DFT results

r2SCAN+rVV10 run on P-4m2 AlInP2(001) [zincblende (100)] covered by P6/mmm SrAg5(10-10), fit 2 finished: minimum interfacial distance = 2.56 Å, dipole-induced potential shift at the interface = -1.25 eV
r2SCAN+rVV10 with HSE06 band edges run on Cm ScAl3N4(010) [wurtzite (11-20)] on a P63/mmc InGaO3(0001) substrate finished: valence band offset (ScAl3N4 relative to InGaO3) = 1.79 eV, conduction band offset (ScAl3N4 relative to InGaO3) = 3.53 eV
r2SCAN+rVV10 with HSE06 band edges run on HfSe3/MoSi2N4 bilayer (remark: this method failed a lab check: barrier for holes) finished: valence band offset (MoSi2N4 relative to HfSe3) = -0.303 eV
r²SCAN run on In3Ni/amorphous Al2O3 interface (remark: a learned potential made the glass) finished: work function of the separated electrode = 4.08 eV, rigid work of separation = 0.422 J m-2
r2SCAN+rVV10 run on Cmc21 SrBi2Ta2O9(110) covered by P63/mmc Hf(0001) finished: minimum interfacial distance = 2.05 Å, dipole-induced potential shift at the interface = 0.952 eV
HSE06 with spin–orbit coupling run on Al0.5625Ga0.4375As/In0.3125Ga0.6875As0.3125P0.6875 on GaAs(001) finished: conduction band offset (In0.3125Ga0.6875As0.3125P0.6875 relative to Al0.5625Ga0.4375As) = -0.229 eV, valence band offset (Al0.5625Ga0.4375As relative to In0.3125Ga0.6875As0.3125P0.6875) = -0.0390 eV, theoretical bandgap of Al0.5625Ga0.4375As = 1.96 eV, theoretical bandgap of In0.3125Ga0.6875As0.3125P0.6875 = 1.69 eV
r2SCAN+rVV10 run on Cm AlGa3N4(010) [wurtzite (11-20)] covered by P-3m1 Sb2Te(0001) (remark: this method failed a lab check: work of separation) finished: work of separation (WoS) = 0.592 J m-2
r2SCAN+rVV10 run on Rh(111)/ZnGa2O4(001) interface (remark: this method failed a lab check: a work of adhesion's change between two substrates) finished: interfacial cleavage energy = 1.37 J m-2, work of adhesion (limited to the metal's work of cohesion) = 1.37 J m-2, contact angle = 119 deg
r2SCAN+rVV10 with HSE06 band edges run on Fm-3m K2Se(111) on Fm-3m BaO(100) finished: valence band offset (K2Se relative to BaO) = 0.119 eV, conduction band offset (K2Se relative to BaO) = -0.147 eV
r2SCAN+rVV10 with HSE06 band edges run on MoSi2(110)/arsenene monolayer contact (remark: this method failed a lab check: a barrier's change between two contacts, against spectra) finished: n-SBH = 0.753 eV, p-SBH = 1.35 eV
r2SCAN+rVV10 run on F-43m AlAs(100) covered by I4/mmm Ba2HfS4(001) finished: work of separation (WoS) = 0.767 J m-2, minimum interfacial distance = 2.28 Å, dipole-induced potential shift at the interface = -2.52 eV
r2SCAN+rVV10 run on Pm-3m CsHgF3(100) covered by Immm Rb2PtS2(001) finished: work of separation (WoS) = 1.08 J m-2, minimum interfacial distance = 2.70 Å, dipole-induced potential shift at the interface = -2.62 eV